compound & system & method & remark & elastic constant C11 [GPa] & elastic constant C12 [GPa] & elastic constant C13 [GPa] & elastic constant C33 [GPa] & elastic constant C44 [GPa] \\
\hline
wurtzite Al0.75Sc0.25N doped with Zn on 12.5% of cation sites and charge-compensated by vacancies on 4.17% of the N sites & single-domain, fully relaxed Al30Sc12Zn6N46 supercell, one special quasi-random structure & hybrid DFT (HSE06) & not checked against measurements & 274 & 131 & 112 & 203 & 93 \\
Al0.75Sc0.25N (wurtzite), Mg content 2.08% and Si content 2.08% of cation sites & single-domain, fully relaxed Al34Sc12SiMgN48 supercell, one special quasi-random structure & hybrid DFT (HSE06) & not checked against measurements & 331 & 146 & 128 & 250 & 106 \\